Simulation summary

At the PBE+D3(BJ) level, a (11-20)-oriented surface of Mg2PBr (space group R3m) (16.9 Å thick film) (remark: doubtful: it includes the strain energy of another functional's geometry) shows a specific surface energy of 0.47 J/m².

At the PBE+D3 level, a (010)-oriented surface of calcium plumbate (space group Pbam) (19.8 Å thick film) (remark: doubtful: it includes the strain energy of another functional's geometry) shows a specific surface energy of 1.36 J/m².

At the DFT (PBE) level, a (010)-oriented surface of BaSrCuO3 (space group Imm2) (4.0 Å thick film) shows a specific surface energy of 0.87 J/m².

According to DFT (PBEsol), a (11-20)-oriented surface of lithium bismuthate (space group R-3c) (10.9 Å thick film) (remark: doubtful: it includes the strain energy of another functional's geometry) has a specific surface energy of 1.22 J/m².